At the HSE level, MgAlSiN3 [P21, No. 4] shows a ⟨dNN⟩ (Mg site, 5-fold coordination) of 2.244 Å.